First-principles data

ωB97M-V//ωB97X-D3(BJ) run on metathesis reaction ZrCl4 + SiH(CH3)3 → ZrHCl3 + SiCl(CH3)3 in the gas phase finished: Eckart tunneling factor at the highest transition state (100 °C) = 1, Eckart tunneling factor at the highest transition state (200 °C) = 1, Eckart tunneling factor at the highest transition state (300 °C) = 1, Eckart tunneling factor at the highest transition state (400 °C) = 1
transition-state theory on optB88-vdW//r2SCAN+rVV10 run on amorphous HfO2 with 6.7 OH/nm², HfCl4 adsorbed on a full inhibitor layer of acetic acid (bound by AcOH + OH* → C2H3O2* + H2O; 6.7 per nm²), lateral cell area: 1.19 nm² (remark: not checked against measurements; one patch of a glass that a learned potential made; with estimated vibrations) finished: Arrhenius activation energy of molecular desorption (250 °C) = 1.45 eV, log10 of the rate constant of molecular desorption in s⁻¹ (150 °C) = 1.4, log10 of the rate constant of molecular desorption in s⁻¹ (250 °C) = 4.7, log10 of the rate constant of molecular desorption in s⁻¹ (350 °C) = 6.9
HSE06 ΔSCF on r2SCAN+rVV10 geometries run on dried a-SiO2 slab with a free OH coverage of 1.4 nm⁻² and strained Si exposed at the surface, N atom (bonded to 2 H and N, and to Si of the surface) of intact adsorbed N2H4, surface coverage 0.69 nm⁻² (remark: not checked against measurements; one small patch, and a learned potential made the glass; the surface is metastable, as it has a lower form) finished: core-level N 1s binding-energy shift (relative to N bonded to 2 H and N in gaseous N2H4) = 2.54 eV
r2SCAN+rVV10//rev-vdW-DF2 run on reaction Si(CH3)(N(C(CH3)(NCH(CH3)2))(CH(CH3)2))* → iPr-amd* + SiCH3* on Co(0001), iPr-amd: N,N'-diisopropylacetamidinate (remark: not checked against measurements) finished: reaction energy (each species adsorbed separately) = -0.21 eV
DFT (PBEsol) run on Zn-substituted wurtzite BeO (16.7% cation-site substitution), fully relaxed, single Be40Zn8O48 SQS (remark: not checked against measurements) finished: lattice constant a = 2.784 Å, lattice constant c = 4.516 Å
DFT (LDA) run on W-doped polar orthorhombic (Pca2_1) HfO2 with W on 6.25% of the cation sites and compensating vacancies on 3.12% of the cation sites, fully relaxed, single Hf29W2O64 SQS (remark: not checked against measurements) finished: lattice constant a = 5.182 Å, lattice constant b = 4.958 Å, lattice constant c = 4.984 Å
r2SCAN+rVV10 on rescaled r2SCAN geometries run on Al3 Ru2 [#139], O(i) diffusion (remark: not checked against measurements) finished: migration barrier for diffusion within the (001) plane (without zero-point energy) = 0.34 eV, migration barrier for diffusion within the (001) plane (with zero-point energy from r2SCAN) = 0.30 eV
PW6B95-D3(BJ)//ωB97X-D3(BJ) run on gas-phase ligand exchange MoH2Cp2 + AlCl3 → MoHCp2Cl + AlHCl2 (remark: not checked against measurements) finished: reaction enthalpy at 298 K = 79.1 kJ/mol
PBEsol on r2SCAN geometries run on FeAl [Pm-3m], antiphase boundary on (110), with a shift of 1/2[1-11] (remark: the same calculation in r2SCAN missed its lab check) finished: fault energy = 254 mJ/m²
hybrid DFT (HSE06) run on theta-Al2O3, Si(Al)-V(O) complex, most favourable atomic arrangement for each defect charge (remark: the supercell may bias an open shell's anisotropy; not checked against measurements) finished: lowest principal value of the elastic dipole (positive if it expands the crystal) (charge 0) = -10.8 eV, middle principal value of the elastic dipole (positive if it expands the crystal) (charge 0) = -3.3 eV, highest principal value of the elastic dipole (positive if it expands the crystal) (charge 0) = 2.3 eV
hybrid DFT (HSE06) run on 2H-WSe2 (monolayer, free-standing), defect: NH2_Se (remark: not checked against measurements) finished: formation energy when neutral (from N2 gas, H2 gas and solid Se) = 1.45 eV
rev-vdW-DF2 run on CH2 adsorbate on NiSi2(111), Si-terminated finished: shortest bond from adsorbate C to surface Si = 1.82 Å, shortest bond from adsorbate C to surface Ni = 2.12 Å, C-H bond length within the adsorbate = 1.10 Å
r2SCAN molecular dynamics run on Si3N4, recoiling N atom, β-Si3N4 structure, off the threefold axes, bonded to 3 Si, 182-atom cell at 0 K, kicked along [-0.17 0.03 0.14 1], 56° from pointing at a bonded neighbour, on a line that passes 1.4 Å from the Si atom 1.0 Å ahead (remark: not checked against measurements; from the kinematics of one head-on collision with a free atom) finished: minimum Xe ion energy to give the threshold recoil (for any lasting damage) = 56.5 eV, minimum electron energy to give the threshold recoil (for any lasting damage) = 113 keV
LAK ΔSCF on r2SCAN geometries run on amorphous In-Ga oxide (In:Ga = 3:1), Ga atom (neighbours O at 1.80, 1.85 and 1.88 Å; H at 1.58 Å; nearest metal In at 2.99 Å; 1.58 Å from the defect) at an O vacancy holding one H (charge -1; as H on metal; the missing O was bonded to 1 In and 2 Ga; nearest metals Ga at 1.8 Å, In at 2.0 Å, Ga at 2.7 Å, Ga at 3.0 Å and Ga at 3.5 Å) (remark: not checked against measurements; a learned potential made the glass; it may ionize in a larger cell; metals trap two of the electrons, and in HSE06 such forms are almost never as stable as charge +1; without the cell's charged background, about 0.2 eV higher per unit of positive charge) finished: core-level Ga 2p binding-energy shift (relative to its element's mean in the defect-free film) = -0.23 eV
HSE06 on r2SCAN+rVV10 geometries run on GaN, layered hexagonal, buckling suppressed by constraint, cation-site dopants Mg (4.17%) and Nb (2.08%), fully relaxed, single Ga45Mg2NbN48 SQS (remark: not checked against measurements) finished: energy relative to the wurtzite phase = 432.2 meV per formula unit
ωB97X-D3(BJ) run on gaseous GaS⁺, triplet, cation of: gallium monosulfide finished: Ga-S distance = 2.846 Å
scalar-relativistic Hartree-Fock run on isolated neutral Ca–Sb diatomic system, lowest-lying state found, measured from the free-atom dissociation limit (remark: not checked against measurements) finished: interaction energy (0.6 Å apart) = 1036.8 eV, interaction energy (0.7 Å apart) = 613.3 eV, interaction energy (0.8 Å apart) = 385.8 eV, interaction energy (0.9 Å apart) = 256.3 eV, interaction energy (1 Å apart) = 176.3 eV, interaction energy (1.1 Å apart) = 123.0 eV
HSE06 on r2SCAN+rVV10 geometries run on rock salt AlN with B on 4.17% of the cation sites, stress-free, one quasi-random Al46B2N48 cell (remark: the same calculation in r2SCAN+rVV10 missed its lab check) finished: energy relative to the wurtzite phase = 341.9 meV per formula unit
CCSD(T)//PBE0-D3(BJ) run on the gas-phase reaction BMe2(OSiH3) → BMe(OSiH3) + Me (remark: not checked against measurements) finished: bond dissociation enthalpy at 298 K = 424.3 kJ/mol
DFT (PBEsol) run on polar orthorhombic (Pca21) ZrO2 with Lu on 12.5% of the cation sites and Nb on 12.5% of the cation sites, fully relaxed, single Zr24Lu4Nb4O64 SQS (remark: not checked against measurements) finished: mean optical permittivity = 5.62
RPBE//rev-vdW-DF2 run on the reaction TiCl4(g) + 7/6 Al(CH3)3(g) → TiAl(s) + 1/6 AlCl3(g) + 7/2 CH3Cl(g) (remark: this method missed its lab check, putting depositions too far uphill) finished: electronic reaction energy = 4.21 eV, reaction free energy with each gas at 1 bar (200 °C) = 3.68 eV, reaction free energy with each gas at 1 bar (300 °C) = 3.56 eV, reaction free energy with each gas at 1 bar (400 °C) = 3.44 eV
HISS run on F_O in amorphous In-Ga-Zn-O (In:Ga:Zn = 2:1:1), first shell of the O site before the defect is introduced: Zn at 1.97 Å, In at 2.16, 2.18 and 2.26 Å (remark: a learned potential made the glass; not checked against measurements; one site in one model) finished: transition level below conduction band (+1/-1) = -0.48 eV
DFT (r2SCAN) run on AlN [P63mc], ordered alloy with Be on 1 of 8 Al sites, wurtzite structure, neutral Al7BeN8 cell of symmetry P3m1, in tension along [0001], other stresses relaxed finished: distance between the Be-N neighbours that the load stretches most (at 10% tensile strain) = 1.930 Å, distance between the Be-N neighbours that the load stretches most (at 11.2% tensile strain) = 2.058 Å
DFT (r2SCAN) run on polar orthorhombic Hf0.5Zr0.5O2 (space group 29) with cation-site La at 12.5% and compensating O vacancies on 3.12% of the O sublattice, one Hf14Zr14La4O62 quasi-random supercell as a single-domain (001) film, equibiaxial strain of +2%, Voigt axes set with 1 on the long axis and 3 on the polarization vector counted from the fluorite structure (remark: not checked against measurements; the polar phase is strongly distorted) finished: piezoelectric constant d33,f of a clamped film (along its normal) = -4.93 pm/V